[PBEsol] Co3OsGa in Cm, monoclinic (remark: doubtful): mixing energy relative to Os4Ga and Co4Ga in the I4/m structure = 7.954 meV per atom